r²SCAN gives the (112̄0) facet of barium metatantalate (BaTa₂O₆) (space group P3̄1m) (8.0 Å thick) an ionization potential of 7.70 eV.
r²SCAN predicts that a 2D slab of PbS₂Sn (space group P2₁/c) (3-layer slab) has an ionization potential of 4.54 eV.